Computed values

Crystal; Symmetry; Method; Result
Au6ZrY2; C2/m; r2SCAN; states at Fermi level with spin-orbit coupling 0.38 per eV per atom
InTl4Y5; P4/mmm; r2SCAN; states at Fermi level with spin-orbit coupling 0.62 per eV per atom
Nb3Hf2Ge4; P2_1/c; r2SCAN; states at Fermi level with spin-orbit coupling 0.35 per eV per atom
La2PdPtZn; P21/m; r2SCAN; states at Fermi level with spin-orbit coupling 0.61 per eV per atom
GaAuCu2Sc4; R-3m; r2SCAN; states at Fermi level with spin-orbit coupling 0.61 per eV per atom
PtVTa2; P4_2/mmc; r2SCAN; "states at Fermi level with spin-orbit coupling 0.72 per eV per atom; cohesive energy with spin-orbit coupling 6.67 eV/atom"
IrNi; Pnma; r2SCAN; "states at Fermi level with spin-orbit coupling 1.19 per eV per atom; cohesive energy with spin-orbit coupling 5.45 eV/atom"
Ir4Mg8Ca; I4/mmm; r2SCAN; "states at Fermi level with spin-orbit coupling 0.50 per eV per atom; cohesive energy with spin-orbit coupling 3.52 eV/atom"
MgPtAu6; I4/mmm; r2SCAN; states at Fermi level with spin-orbit coupling 0.31 per eV per atom
Bi2ZnLa6; P-62m; r2SCAN+rVV10; states at Fermi level with spin-orbit coupling 0.56 per eV per atom
CaAu5In2; Immm; r2SCAN; states at Fermi level with spin-orbit coupling 0.32 per eV per atom
SnHf4C2Sb; P-6m2; r2SCAN; states at Fermi level with spin-orbit coupling 0.45 per eV per atom
quadruple perovskite Mn7BiO12; C2/m; r2SCAN+U; states at Fermi level with spin-orbit coupling 0.13 per eV per atom
Heusler SnFeCo2; -; r2SCAN; states at Fermi level with spin-orbit coupling 0.15 per eV per atom
Sr2Au3Zn5; Ibam; r2SCAN; states at Fermi level with spin-orbit coupling 0.43 per eV per atom
SnFe5Sc2B2; P4/mbm; r2SCAN; states at Fermi level with spin-orbit coupling 0.65 per eV per atom